PET-OMat-S (machine-learned potential) predicts that ordered AlAs0.25Sb0.75 (R3m, No. 160) has a lowest zone-center optical phonon frequency (negative if imaginary) of 27.53 1/cm.
MACE-MPA-0 (machine-learned potential) predicts that Co4PtGe (P-6m2, No. 187) has a lowest zone-center optical phonon frequency (negative if imaginary) of -40.28 1/cm.
DFT-PBE predicts that delafossite AuAlO2 (R-3m, No. 166) has a lowest zone-center optical phonon frequency (negative if imaginary) of 119.5 1/cm, a direction-averaged optical dielectric constant of 8.222 and a direction-averaged n(0) of 2.867.
DFT-PBE predicts that Al2NP (P3m1, No. 156) has a lowest zone-center optical phonon frequency (negative if imaginary) of 149.2 1/cm.
DFT-PBE gives β-GaAlO3 (C2/m) a lowest zone-center optical phonon frequency (negative if imaginary) of 122.3 1/cm.
MACE-MPA-0 (machine-learned potential) predicts that rutile NbO2 (P42/mnm) has a lowest zone-center optical phonon frequency (negative if imaginary) of 98.78 1/cm.
DFT-PBE gives VTaO4 (R-3m, No. 166) a lowest zone-center optical phonon frequency (negative if imaginary) of -47.10 1/cm.
DFT-PBEsol gives TiSi (Cmmm, No. 65) ((010) biaxial strain, ε = +4.5%) a lowest zone-center optical phonon frequency (negative if imaginary) of 211.3 1/cm.
PBE+D3(BJ) predicts that Ga4TeSeS2 (P3m1) (-1% uniaxial strain along [1-100]) has a lowest zone-center optical phonon frequency (negative if imaginary) of 22.99 1/cm.
PET-OMat-S (machine-learned potential) gives TiAs (Fm-3m, No. 225) ((001) biaxial strain, ε = -4.5%) a lowest zone-center optical phonon frequency (negative if imaginary) of 219.1 1/cm.
DFT-PBE gives ordered Sn0.75Si0.25O2 (C2/m, No. 12) a lowest zone-center optical phonon frequency (negative if imaginary) of 115.1 1/cm.
SevenNet-0 (machine-learned potential) gives RuNi3Si2 (P-3m1, No. 164) a lowest zone-center optical phonon frequency (negative if imaginary) of 83.07 1/cm.
DFT-r2SCAN predicts that NbFeSb half-Heusler (strained +2.25% in shear between [001] and [110]) has a lowest zone-center optical phonon frequency (negative if imaginary) of 207.5 1/cm.
DFT-PBEsol predicts that InGa2P2As (I-4m2, No. 119) has a lowest zone-center optical phonon frequency (negative if imaginary) of 70.04 1/cm.
PET-OMat-S (machine-learned potential) gives ordered NiGe0.5Si0.5 (Pmm2, No. 25) a lowest zone-center optical phonon frequency (negative if imaginary) of 76.47 1/cm.
DFT-PBE predicts that GePdO2 (P4/mmm, No. 123) has a lowest zone-center optical phonon frequency (negative if imaginary) of -292.6 1/cm.
PBE+D3(BJ) gives IrRu3 (Pm-3m, No. 221) a lowest zone-center optical phonon frequency (negative if imaginary) of 125.8 1/cm.
DFT (LDA) predicts that YInN2 (R-3m, No. 166) (constrained to the ScInN2 lattice) has a lowest zone-center optical phonon frequency (negative if imaginary) of 145.4 1/cm.
EAM (force field) predicts that Fe2Co3Pt3 (P4mm, No. 99) has a lowest zone-center optical phonon frequency (negative if imaginary) of 94.45 1/cm.
DFT-PBE gives Cu2O (Pn-3m) (-1.5% uniaxial strain along [001]) a lowest zone-center optical phonon frequency (negative if imaginary) of 64.85 1/cm.
PET-MAD-S 1.6+D3(BJ) (machine-learned potential) gives PtS2 (P-3m1, No. 164) (+2% equibiaxial strain in (0001), other strain components zero) (remark: doubtful: it relaxed to a cell whose proportions differ from the given one's by over 8%) a lowest zone-center optical phonon frequency (negative if imaginary) of 297.4 1/cm.
SevenNet-l3i5+D3(BJ) (machine-learned potential) gives ZnInGaO4 (R3m, No. 160) a lowest zone-center optical phonon frequency (negative if imaginary) of 83.81 1/cm.
DFT-r2SCAN gives PtCuIn (F-43m) a lowest zone-center optical phonon frequency (negative if imaginary) of 111.5 1/cm.
PET-MAD-S 1.6 (machine-learned potential) predicts that Ta2S5 (I4/mmm, No. 139) has a lowest zone-center optical phonon frequency (negative if imaginary) of -89.95 1/cm.